DFT results

We ran PBE0-D3(BJ)//ωB97X-D3(BJ) on the gas-phase ion-pair dissociation e⁻ + SnCl(OH) → Sn(OH)⁺ + Cl⁻ + e⁻ (remark: not checked against measurements) and found that its thermochemical reaction threshold ΔE(0 K) is 7.36 eV. We ran ωB97M-V//ωB97X-D3(BJ) on the gas-phase dissociative electron attachment e⁻ + RuMeCl → RuCl + CH3⁻ (remark: not checked against measurements; a ground state's spin is unsure) and found that its thermochemical reaction threshold ΔE(0 K) is 2.00 eV. We ran CCSD(T)//ωB97X-D3(BJ) on the gas-phase ion-pair formation e⁻ + MoMe2 → MoMe⁺ + CH3⁻ + e⁻ (remark: not checked against measurements) and found that its thermochemical reaction threshold ΔE(0 K) is 9.61 eV. We ran PBE0-D3(BJ)//ωB97X-D3(BJ) on the gas-phase dissociative ionization e⁻ + BMe(NH2) → B(NH2)⁺ + CH3 + 2 e⁻ (remark: not checked against measurements) and found that its thermochemical reaction threshold ΔE(0 K) is 11.97 eV. When OH⁻ formation from TiF3(OH) by gas-phase DEA with loss of neutral TiF3 is calculated with ωB97M-V//ωB97X-D3(BJ) (remark: not checked against measurements), the thermochemical reaction threshold ΔE(0 K) is 2.72 eV. When the gas-phase dissociative electron attachment e⁻ + SnCl3(OSiMe3) → SnCl3 + OSiMe3⁻ is calculated with PBE0-D3(BJ)//ωB97X-D3(BJ) (remark: not checked against measurements), the thermochemical reaction threshold ΔE(0 K) is 0.96 eV. When electron-impact ion-pair formation from gas-phase SnCl3(NSi2H6) yielding SnCl3⁻ and rearranged NSi2H6⁺ is calculated with ωB97M-V//ωB97X-D3(BJ) (remark: not checked against measurements), the thermochemical reaction threshold ΔE(0 K) is 4.96 eV. We ran r2SCAN-D4//ωB97X-D3(BJ) on the gas-phase dissociative ionization e⁻ + nHexNH2 → NH2CH2CH2CH2CH2 + C2H5⁺ + 2 e⁻ (parent molecule: hexylamine) and found that its thermochemical reaction threshold ΔE(0 K) is 11.61 eV. When the gas-phase dissociative electron attachment e⁻ + SiH3(NEtMe) → SiH2(NEtMe) + H⁻ is calculated with CCSD(T)//ωB97X-D3(BJ) (remark: not checked against measurements), the thermochemical reaction threshold ΔE(0 K) is 3.06 eV. When BrF3⁺ formation from gas-phase BrF4 (e⁻ + BrF4 → BrF3⁺ + F + 2e⁻) is calculated with CCSD(T)//ωB97X-D3(BJ) (remark: not checked against measurements), the thermochemical reaction threshold ΔE(0 K) is 13.06 eV. We ran PBE0-D3(BJ)//ωB97X-D3(BJ) on gas-phase negative ion formation via e⁻ + POI2 → POI + I⁻ (remark: not checked against measurements) and found that its thermochemical reaction threshold ΔE(0 K) is -2.10 eV. When gas-phase negative ion formation via e⁻ + MoO2F2 → MoOF2⁻ + O is calculated with CCSD(T)//ωB97X-D3(BJ) (remark: not checked against measurements; some of this molecule's thresholds have a large triples correction), the thermochemical reaction threshold ΔE(0 K) is 4.69 eV. We ran B2GP-PLYP-D3(BJ)//ωB97X-D3(BJ) on gas-phase dissociative electron capture by [AlCl3(thf)] producing a free Cl atom and [AlCl2(thf)]⁻ in the form of a weakly bound ion–molecule complex (thf: tetrahydrofuran) (remark: not checked against measurements) and found that its thermochemical reaction threshold ΔE(0 K) is 3.97 eV. We ran CCSD(T)//ωB97X-D3(BJ) on the gas-phase dissociative ionization e⁻ + Ti(OMe)2 → Ti(OMe) + OCH3⁺ (rearranged) + 2 e⁻ (remark: not checked against measurements; a ground state's spin is unsure) and found that its thermochemical reaction threshold ΔE(0 K) is 12.41 eV. We ran CCSD(T)//ωB97X-D3(BJ) on gas-phase negative ion formation via e⁻ + MgFCl → MgF + Cl⁻ (remark: not checked against measurements) and found that its thermochemical reaction threshold ΔE(0 K) is 1.21 eV. When the gas-phase dissociative ionization e⁻ + Si(NEtMe)(OMe)3 → Si(OMe)3⁺ + NEtMe + 2 e⁻ is calculated with r2SCAN-D4//ωB97X-D3(BJ) (remark: not checked against measurements), the thermochemical reaction threshold ΔE(0 K) is 10.19 eV. We ran ωB97M-V//ωB97X-D3(BJ) on the gas-phase ion-pair formation e⁻ + SiH3O → SiH3⁺ + O⁻ + e⁻ (parent molecule: siloxy radical) (remark: not checked against measurements) and found that its thermochemical reaction threshold ΔE(0 K) is 11.16 eV. When the gas-phase ion-pair formation e⁻ + Si2H5Cl → SiH2ClSiH2⁺ (rearranged) + H⁻ + e⁻ (parent molecule: chlorodisilane) is calculated with CCSD(T)//ωB97X-D3(BJ) (remark: not checked against measurements), the thermochemical reaction threshold ΔE(0 K) is 10.31 eV. When GeF(NH2)⁺ formation from gas-phase GeF2(NH2) (e⁻ + GeF2(NH2) → GeF(NH2)⁺ + F + 2e⁻) is calculated with ωB97M-V//ωB97X-D3(BJ) (remark: not checked against measurements), the thermochemical reaction threshold ΔE(0 K) is 12.67 eV. When the gas-phase dissociative electron attachment e⁻ + GeF4(py) → GeF4⁻ + pyridine (py: pyridine) is calculated with r2SCAN-D4//ωB97X-D3(BJ) (remark: not checked against measurements), the thermochemical reaction threshold ΔE(0 K) is -0.68 eV. We ran B2GP-PLYP-D3(BJ)//ωB97X-D3(BJ) on the gas-phase ion-pair process e⁻ + SiF(NH2) → SiF⁺ + NH2⁻ + e⁻ (remark: not checked against measurements) and found that its thermochemical reaction threshold ΔE(0 K) is 11.27 eV. We ran ωB97M-V//ωB97X-D3(BJ) on the gas-phase dissociative ionization e⁻ + Zr(MeCp)2Me(OMe) → Zr(MeCp)Me(OMe) + MeCp⁺ + 2 e⁻ (remark: not checked against measurements; a ground state's spin is unsure) and found that its thermochemical reaction threshold ΔE(0 K) is 11.96 eV. When the gas-phase dissociative ionization e⁻ + nacnac → CH3NC(CH3)CHC(CH3)N⁺ (rearranged) + CH3 + 2 e⁻ (parent molecule: the neutral radical of the N,N'-dimethyl-2,4-pentanediiminato ligand) is calculated with ωB97M-V//ωB97X-D3(BJ) (remark: not checked against measurements), the thermochemical reaction threshold ΔE(0 K) is 8.44 eV. When the gas-phase ion-pair formation e⁻ + C6H5F → C6H4F⁺ (SMILES Fc1[c]cccc1) + H⁻ + e⁻ (parent molecule: fluorobenzene) is calculated with r2SCAN-D4//ωB97X-D3(BJ) (remark: not checked against measurements), the thermochemical reaction threshold ΔE(0 K) is 12.99 eV. When OH⁻ formation from MgF(OH) by gas-phase DEA with loss of neutral MgF is calculated with ωB97M-V//ωB97X-D3(BJ) (remark: not checked against measurements), the thermochemical reaction threshold ΔE(0 K) is 2.95 eV. We ran CCSD(T)//ωB97X-D3(BJ) on the gas-phase dissociative electron attachment e⁻ + SeH(NHMe) → Se(NHMe) + H⁻ (remark: not checked against measurements) and found that its thermochemical reaction threshold ΔE(0 K) is 2.08 eV. We ran CCSD(T)//ωB97X-D3(BJ) on RuHCl2⁺ formation from gas-phase RuHCl3 (e⁻ + RuHCl3 → RuHCl2⁺ + Cl + 2e⁻) (remark: not checked against measurements; some of this molecule's thresholds have a large triples correction; a ground state's spin is unsure) and found that its thermochemical reaction threshold ΔE(0 K) is 12.14 eV. When the gas-phase dissociative ionization e⁻ + Co(allyl)(CO)3 → Co(allyl)(CO)2 + CO⁺ + 2 e⁻ is calculated with B2GP-PLYP-D3(BJ)//ωB97X-D3(BJ) (remark: not checked against measurements), the thermochemical reaction threshold ΔE(0 K) is 15.63 eV. We ran ωB97M-V//ωB97X-D3(BJ) on the gas-phase dissociative ionization e⁻ + SnCl3(OtBu) → SnCl2(OtBu) + Cl⁺ + 2 e⁻ (remark: not checked against measurements) and found that its thermochemical reaction threshold ΔE(0 K) is 16.61 eV. When the gas-phase dissociative electron attachment e⁻ + WO2(NMe2)2 → WO(NMe2)2 + O⁻ is calculated with r2SCAN-D4//ωB97X-D3(BJ) (remark: not checked against measurements), the thermochemical reaction threshold ΔE(0 K) is 5.95 eV. We ran PBE0-D3(BJ)//ωB97X-D3(BJ) on the gas-phase dissociative electron attachment e⁻ + GeMe3(CF3) → GeMe2(CF3) + CH3⁻ (remark: not checked against measurements) and found that its thermochemical reaction threshold ΔE(0 K) is 3.46 eV. When the gas-phase dissociative electron attachment e⁻ + MoO(acac) → MoO + acac⁻ (acac: acetylacetonato) is calculated with PBE0-D3(BJ)//ωB97X-D3(BJ) (remark: not checked against measurements; a ground state's spin is unsure), the thermochemical reaction threshold ΔE(0 K) is 2.30 eV.